{"compound": "Sc3Se2", "space_group": "Pnma", "method": "GGA-PBEsol", "electronic DOS in a window of about ±0.4 eV centered on the Fermi energy [states/eV per atom]": 0.652}
{"compound": "FeIrO4", "space_group": "I4_1md", "system": "Co_Fe defect, 1-in-4 replacement", "method": "r²SCAN", "electronic DOS in a window of about ±0.4 eV centered on the Fermi energy [states/eV per atom]": 0.333, "spin polarization ratio near the Fermi energy [%]": -2.04, "total magnetization of the cell [μB]": 1.26, "max. atomic spin moment ms [μB]": 1.437}
{"compound": "Hf5Te4", "space_group": "I4/m", "system": "Sn_Hf defect (13-fold site), 1-in-15 replacement", "method": "r2SCAN+rVV10+SOC", "electronic DOS in a window of about ±0.4 eV centered on the Fermi energy [states/eV per atom]": 0.507}
{"compound": "D019 Ir3W", "system": "Fe_Ir defect, 1-in-18 replacement", "method": "HSE", "electronic DOS in a window of about ±0.4 eV centered on the Fermi energy [states/eV per atom]": 0.391, "spin polarization ratio near the Fermi energy [%]": 0.87, "total magnetization of the cell [μB]": 1.649, "max. atomic spin moment ms [μB]": 2.960}
{"compound": "TiW2Mo4Al", "space_group": "R-3m", "system": "Fe substituting for Mo (next to 1 Al, 3 Ti and 4 W), 1 in 16", "method": "MS-B86bl", "electronic DOS in a window of about ±0.4 eV centered on the Fermi energy [states/eV per atom]": 0.786}
{"compound": "Cu2La2O5", "space_group": "Pbam", "method": "HSE", "electronic DOS in a window of about ±0.4 eV centered on the Fermi energy [states/eV per atom]": 0.190}
{"compound": "Co3Ru3TiW", "space_group": "P-4m2", "system": "neutral V_Co defect (next to 2 Co, 6 Ru, 2 Ti and 2 W), 32-atom supercell", "method": "HSE", "electronic DOS in a window of about ±0.4 eV centered on the Fermi energy [states/eV per atom]": 0.662}
{"compound": "CoMgRuTa", "space_group": "F-43m", "method": "WC", "electronic DOS in a window of about ±0.4 eV centered on the Fermi energy [states/eV per atom]": 0.321}
{"compound": "Ir5Mo2Pt", "space_group": "Amm2", "system": "neutral Pt_Ir defect (site 3 of 3), 32-atom supercell", "method": "HSE", "electronic DOS in a window of about ±0.4 eV centered on the Fermi energy [states/eV per atom]": 0.567}
{"compound": "Pt8PdAl2", "space_group": "P-1", "method": "SOGGA", "electronic DOS in a window of about ±0.4 eV centered on the Fermi energy [states/eV per atom]": 0.735}
{"compound": "Mo3Sb7", "space_group": "Im-3m", "system": "W substituting for Mo, 16.7% W", "method": "GGA-PBEsol", "electronic DOS in a window of about ±0.4 eV centered on the Fermi energy [states/eV per atom]": 0.822}
{"compound": "L12 TiAl3", "space_group": "Pm-3m", "system": "Pb substituting for Ti, 6.25% Pb", "method": "HSE", "electronic DOS in a window of about ±0.4 eV centered on the Fermi energy [states/eV per atom]": 0.435}
{"compound": "B2Ir3", "space_group": "Fdd2", "system": "neutral Ir_B defect, 30-atom supercell", "method": "r2SCAN+SOC", "electronic DOS in a window of about ±0.4 eV centered on the Fermi energy [states/eV per atom]": 0.531}
{"compound": "AlSn2Y", "space_group": "P4/mmm", "system": "neutral Y_Al defect, 32-atom supercell", "method": "r²SCAN", "electronic DOS in a window of about ±0.4 eV centered on the Fermi energy [states/eV per atom]": 0.439}
{"compound": "Cu3OTi3", "space_group": "Fd-3m", "system": "Cd_Ti defect, 1-in-12 replacement", "method": "optPBE-vdW", "electronic DOS in a window of about ±0.4 eV centered on the Fermi energy [states/eV per atom]": 0.861}
{"compound": "CaGa2Ru", "space_group": "R-3m", "system": "Co_Ru defect, 1-in-8 replacement", "method": "r²SCAN", "electronic DOS in a window of about ±0.4 eV centered on the Fermi energy [states/eV per atom]": 0.453}
{"compound": "LiO6Ti3", "space_group": "R3", "system": "neutral Li_Ti defect (site 3 of 3), 40-atom supercell", "method": "GGA-PBEsol", "electronic DOS in a window of about ±0.4 eV centered on the Fermi energy [states/eV per atom]": 0.343, "spin polarization ratio near the Fermi energy [%]": 9.62, "total magnetization of the cell [μB]": 0.681, "max. atomic spin moment ms [μB]": 0.078}
{"compound": "Ag8AuIn3", "space_group": "P3m1", "method": "SOGGA11", "remark": "doubtful", "electronic DOS in a window of about ±0.4 eV centered on the Fermi energy [states/eV per atom]": 0.250}
{"compound": "Bi3GePd4Sr2", "space_group": "P-4m2", "system": "neutral V_Sr defect, 30-atom supercell", "method": "HSE", "electronic DOS in a window of about ±0.4 eV centered on the Fermi energy [states/eV per atom]": 0.421}
{"compound": "La2O6RhZn", "space_group": "P2_1/c", "method": "SOGGA", "electronic DOS in a window of about ±0.4 eV centered on the Fermi energy [states/eV per atom]": 0.524, "spin polarization ratio near the Fermi energy [%]": -33.67, "max. atomic spin moment ms [μB]": 0.554}
{"compound": "L12 Pd3Ti", "space_group": "Pm-3m", "method": "HSE12s", "electronic DOS in a window of about ±0.4 eV centered on the Fermi energy [states/eV per atom]": 0.534}
{"compound": "MoZn4Zr", "space_group": "F-43m", "method": "HSE", "electronic DOS in a window of about ±0.4 eV centered on the Fermi energy [states/eV per atom]": 0.411}
{"compound": "BiCuPd6", "space_group": "P4/mmm", "system": "Sb_Bi defect, 1-in-4 replacement", "method": "GGA-PBEsol", "electronic DOS in a window of about ±0.4 eV centered on the Fermi energy [states/eV per atom]": 0.899}
{"compound": "CHf5N5Ti", "space_group": "Pm", "system": "neutral V_N defect (site 3 of 5), 24-atom supercell", "method": "r2SCAN+SOC", "electronic DOS in a window of about ±0.4 eV centered on the Fermi energy [states/eV per atom]": 0.297}
{"compound": "Al8PdTi2", "space_group": "P4/mmm", "system": "neutral Ti_Pd defect, 44-atom supercell", "method": "rev-vdW-DF2", "electronic DOS in a window of about ±0.4 eV centered on the Fermi energy [states/eV per atom]": 0.514}
{"compound": "Hf6CN", "space_group": "P-31c", "system": "Pb substituting for Hf, 1 in 24", "method": "HSE", "electronic DOS in a window of about ±0.4 eV centered on the Fermi energy [states/eV per atom]": 0.451}
{"compound": "K4PtP2", "space_group": "R-3m", "system": "neutral Pt-on-P antisite, 28-atom cell", "method": "r2SCAN+SOC", "electronic DOS in a window of about ±0.4 eV centered on the Fermi energy [states/eV per atom]": 0.645}
{"compound": "CaGe2Ir2", "space_group": "I4/mmm", "system": "neutral Ar_i defect, 25-atom supercell", "method": "mBEEF", "electronic DOS in a window of about ±0.4 eV centered on the Fermi energy [states/eV per atom]": 0.279}
{"compound": "MgHf2C", "space_group": "P63/mmc", "system": "Cd substituting for Mg, 1 in 8", "method": "SOGGA", "electronic DOS in a window of about ±0.4 eV centered on the Fermi energy [states/eV per atom]": 0.628}
{"compound": "Au8InSn2", "space_group": "C2/m", "method": "GGA-PBEsol", "electronic DOS in a window of about ±0.4 eV centered on the Fermi energy [states/eV per atom]": 0.340}
{"compound": "AgCuGe2La", "space_group": "I-4m2", "system": "neutral Ag_Cu defect, 25-atom supercell", "method": "r2SCAN+SOC", "electronic DOS in a window of about ±0.4 eV centered on the Fermi energy [states/eV per atom]": 0.261}
{"compound": "B2BaO6Sc", "space_group": "R-3", "system": "Ge_B defect, 1-in-8 replacement", "method": "HSE", "electronic DOS in a window of about ±0.4 eV centered on the Fermi energy [states/eV per atom]": 0.322}